First-principles data

amorphous In-Ga-Zn oxide (In:Ga:Zn = 4:1:1), In atom (bonded to 4 O; to 5 O without the defect; 2.51 Å from the defect) at an O vacancy holding one H (charge +1; as H on metal; the missing O was bonded to 4 In; nearest metals In at 2.1 Å, In at 2.3 Å, In at 2.5 Å, In at 2.6 Å and Ga at 3.3 Å) by LAK on r2SCAN geometries (remark: such values missed their lab check, which had only other elements; a learned potential made the glass) -> QCC C_Q for In-115 -258 MHz
a-InZnO (In:Zn = 5:1), O atom (neighbours In at 2.18 Å (which has 6 O), In at 2.23 Å (5 O), In at 2.28 Å (6 O), In at 2.29 Å (6 O)), defect-free, quenched sample 5, 1 eV broadening, energy scale calibrated to ZnO's measured peak by LAK with a full core hole on r2SCAN geometries (remark: not checked against measurements; a learned potential made the glass) -> O K-edge XANES peak height (absolute cross section, peak 1 of 3) 1.06 Mb, σ_abs at O K-edge peak 2 of 3 0.68 Mb, absolute height of the 3rd of 3 oxygen K-edge absorption peaks 0.37 Mb
adsorbate-free Ru(0001), C atom (bonded to 3 C and Hf) of intact adsorbed Hf(MeCp)2Me(OMe), coverage 0.63 per nm² by RPBE ΔSCF on r2SCAN+rVV10 geometries (remark: its lab check passed, but had no case like this; partly dissociated, with a bond stretched by over 18%; at best metastable, as a reacted form is lower) -> C 1s binding energy (referenced to the Fermi level, calibrated to one measured line) 284.75 eV
bromellite (beryllium oxide), Ge_Be center, charge +2 by r2SCAN + T-matrix (remark: not checked against measurements; the defect's scattering is probably a little low; a charged defect's resonance can depend on the cell's size) -> lowest phonon resonance frequency (sharp or broad resonance) in the scattering phase shifts 5.3 THz
Pb(C4H10NS)2 molecular crystal, where C4H10NS is SMILES CN(C)CC[S-], molecular crystal, space group P212121, 4 formula units per primitive cell by PBE0-D4//rev-vdW-DF2 (remark: the same calculation in rev-vdW-DF2 missed its lab check on differences between like compounds; melting and decomposition are ignored; this method overstates metal-organics' vapor pressures, on average over tenfold) -> log10(p_vap/Pa) at 25 °C -4.2, log10(p_vap/Pa) at 125 °C 1.0, log10(p_vap/Pa) at 175 °C 2.7, log10(p_vap/Pa) at 225 °C 4.1, sublimation temperature T_sub at a vapour pressure of 1 mmHg 430 K
monoclinic hafnium oxide [P21/c, #14], N_O–N_O complex, on the O site with 4 Hf neighbours at a mean 2.20 Å and the O site with 4 Hf neighbours at a mean 2.20 Å, net spin 1 μB at charge -1 and 0 μB at charge -2, in a metastable form at charge -2 by DD-r2SCAN (remark: one charge is never the lowest (negative U); the pair isn't bound at some charges; the host also self-traps holes; such values missed their lab check) -> 0 K emission peak width (FWHM) for capture of a VBM hole by the -2 charge state 0.48 eV
conversion of surface-bound cyclo[CH(O)CH2CH2CHCHCH2CH2CH] to cyclo[CCH(O)CH2CH2CHCHCH2CH2] by O adatoms, with OH* as co-product, on Ir(100) by harmonic transition-state theory on RPBE//rev-vdW-DF2 -> log10 k_fwd (s⁻¹ per site, unit coverages) at 200 °C 6.6, log10 k_fwd (s⁻¹ per site, unit coverages) at 300 °C 7.7, log10 k_fwd (s⁻¹ per site, unit coverages) at 400 °C 8.5, log10 k_b (s⁻¹ per site, unit coverages) at 300 °C 0.2
4H-silicon carbide, complex of vanadium at the silicon position and chlorine at the carbon position, 4H polytype, charge +1, spin 3/2, on the quasi-cubic site of C and the quasi-cubic site of Si, about Cs symmetry, nucleus: V with 4 C at 1.98 to 2.43 Å and 1 Cl at 2.35 Å, part of the defect and with the most spin by HSE06 hybrid DFT (remark: transition-metal guests' couplings missed their lab check; the orbital term is left out, and may be large) -> Fermi contact contribution to the ⁵¹V hyperfine coupling -69.4 MHz, b(⁵¹V) (A_∥ = a + 2b) 28.2 MHz